Simulation summary

compound  symmetry  method  directional harmonic mean hole mass ⟨1/mh*⟩⁻¹ [mₑ]
Ge4SSe2Te  Pm, #6  r²SCAN+rVV10  0.299